Calculated properties

| Compound | Case | Functional | Remark | Mean polar displacement Δ_Ti along a [angstrom] | Mean Ti polar displacement along the b axis [angstrom] | Average Ti polar off-centering along c [angstrom] |
|---|---|---|---|---|---|---|
| perovskite CaTiO3 with 1 In for Ti and 1 F for O in 8 formula units | lowest arrangement found, stress-free, space group P1, pseudocubic axes a ≤ b ≤ c | GGA-PBEsol | not checked against measurements; functionals disagree on how polar it is; includes local shifts around the defects | 0.032 | 0.042 | 0.052 |
| rutile-phase TiO2 containing 1 Sc and 1 V in place of Ti atoms per 16 formula units | lowest-energy configuration found, relaxed to zero stress, space group Cm, parent rutile axes with a ≤ b | r²SCAN+rVV10 | not checked against measurements; undoped rutile TiO2 comes out much too soft; includes local shifts around the defects | 0.008 | 0.008 | 0.018 |
| a (110) superlattice of perovskite SrTiO3 and SrZrO3 | 3 and 1 cation planes in turn, stress-free, space group P21, pseudocubic axes a ≤ b | r²SCAN+rVV10 | not checked against measurements; omits the quantum motion that keeps real SrTiO3 non-polar | 0.000 | 0.000 | 0.133 |
| La/K co-doped perovskite BaTiO3 (1 La_Ba + 1 K_Ba per 8 f.u.) | lowest-energy config. found, stress = 0, SG Cm, pseudocubic a ≤ b ≤ c | r²SCAN+rVV10 | not checked against measurements; includes local shifts around the defects | 0.088 | 0.088 | 0.101 |